First-principles data

[rev-vdW-DF2] Mo(110) with adsorbed AlH3Br (remark: this method missed its lab check; a bond is so stretched that an adsorbate may be little more than its pieces; some starts fell apart, so it may be short-lived): formation energy E_f with respect to solid aluminum and gaseous HBr and H2 = -3.88 eV
[HSE06 (relaxed in HSE06)] nitrogen substituting for oxygen in amorphous InGaZnO4, former O site (originally Ga/Ga/Zn/In neighbors at 1.88/1.96/2.08/2.28 Å), E_F at CB edge, vs. 1/2 N2 and 1/2 O2 (remark: a learned potential made the glass; not checked against measurements, and a related check on crystals missed; one site in one model): E_f (q = +1) = 5.25 eV, E_f (q = 0) = 4.86 eV, E_f (q = -1) = 3.72 eV
[r2SCAN+rVV10//rev-vdW-DF2] NHN adsorbed on Ru(10-15) (remark: the same calculation in rev-vdW-DF2 missed its lab check): ΔE_f [NH3(g)/H2(g) reference] = 0.32 eV